Within RPBE//rev-vdW-DF2, the reaction BH3* → BH2* + H* on Ru(0001) precovered with 5.9 Cl per nm² (1.02 nm² cell) is found to have an activation barrier from the adsorbed reactant of 0.25 eV, a reverse activation barrier from the separately adsorbed products of 0.49 eV and an energy of the transition state less that on the clean surface, both relative to the gas of 0.73 eV.

Within rev-vdW-DF2, the reaction MoH(cyclo[CCHCHCHCH])(CO)3* → MoH(CO)3* + cyclo[CCHCHCHCH]* on Mo(110) (remark: this method missed its lab check; the barrier may be far too high, as the path may not begin at the reactant's lowest pose) is found to have an activation barrier from the adsorbed reactant of 0.74 eV.

Within rev-vdW-DF2, dissociation of adsorbed SiH2OC(CH3)(CHC(CH3)(O)) into acac* and SiH2* on Ir(211) (acac: acetylacetonate) (remark: this method missed its lab check; a pose with a barely broken bond is lower; the saddle has no imaginary mode on a rigid slab; the barrier may be too low, as DFT didn't follow the whole path) is found to have an activation barrier from the adsorbed reactant of 0.67 eV.

Within rev-vdW-DF2, the elementary step CH2CCH* + * → CHCCH* + H* on Rh(211) (remark: this method missed its lab check) is found to have an activation barrier from the adsorbed reactant of 0.58 eV.